Q: What does r2SCAN+D3(BJ) give for SeOF2 (space group P1, No. 1) (at p = 3 GPa)?
A: The lowest ω_opt(Γ) (< 0 if imaginary) is 133.8 cm^-1.

Task: estimate the PET-OMat-S (machine-learned potential) result for Cd4Co (space group I4/m) (+0.75% biaxial strain in the (001) plane) (remark: without LO-TO splitting).
Answer: highest-frequency Γ mode without LO–TO splitting 189 cm^-1

Q: What does DFT-PBEsol give for LaHfNi (space group P4/nmm, No. 129)?
A: The average volume per atom is 22.0 A^3/atom.

Q: What does DFT (LDA) give for Ba2ZnIn (space group Fm-3m, No. 225)?
A: The mean density of states in a window of roughly ±0.2 eV centred on EF is 0.665 states/eV per atom and the ⟨vF⟩ is 5.405 10⁵ m/s.

Task: estimate the GW (G₀W₀@r2SCAN) result for SiTe (space group Cmc21, No. 36) (under biaxial strain of -2% in the (010) plane).
Answer: calculated lowest direct bandgap 1.160 eV

Q: What does DFT-r2SCAN give for BaPdP (space group P63/mmc, No. 194) (lattice parameters set to BaCuP values)?
A: The mean density of states in a window of roughly ±0.2 eV centred on EF is 0.624 states/eV per atom, the polarization-averaged intraband plasma energy is 4.539 eV, the basal-plane Drude plasma energy ħω_p is 5.477 eV, the unscreened plasma frequency along c is 1.347 eV, the ρ0λ averaged over transport directions is 16.28 10⁻¹⁶ Ω m² and the ρλ perpendicular to the c-axis is 11.55 10⁻¹⁶ Ω m².

Q: What does DFT-r2SCAN give for Ti2Bi (space group I4/mmm, No. 139) (under biaxial strain of +2% in the (100) plane)?
A: The lowest ω_opt(Γ) (< 0 if imaginary) is 68.38 cm^-1.

Q: What does DFT-PBEsol give for Lu2Ge2O7 (space group C2/m, No. 12)?
A: The effective mass of electrons is 0.40 mₑ.

Q: What does B3LYP+SOC give for MgB2Se2S2 (space group Cm, No. 8)?
A: The calculated energy band gap is 3.08 eV.

Q: What does PET-OMat-S (machine-learned potential) give for Sr2Ir (space group Fm-3m, No. 225)?
A: The average volume per atom is 32.0 A^3/atom.

Q: What does MS0 give for IrCuAl4 (space group R-3m, No. 166)?
A: The mean density of states in a window of roughly ±0.2 eV centred on EF is 0.324 states/eV per atom.

Q: What does MACE-MPA-0 (machine-learned potential) give for RuNi2Cu (space group P-6m2, No. 187)?
A: The C44 is 68.75 GPa, the νH is 0.308, the polycrystalline longitudinal sound velocity is 5.488 km/s, the polycrystalline shear wave velocity is 2.891 km/s and the Debye temperature from elastic constants is 420.0 K.

Task: estimate the DFT-PBEsol result for Mo2RuAl3 (space group P63/mmc).
Answer: heat of formation -0.28 eV/atom

Task: estimate the DFT-HSE06 result for Cd4Zn2STe5 (space group P3m1, No. 156).
Answer: heat of formation -0.56 eV/atom

Q: What does DFT-r2SCAN give for Ba3SrPt2I2 (space group Pm)?
A: The calculated energy band gap is 0.00 eV.

Task: estimate the GFN1-xTB (tight binding) result for InGa3Al2P6 (space group P3m1, No. 156).
Answer: lowest ω_opt(Γ) (< 0 if imaginary) 39.50 cm^-1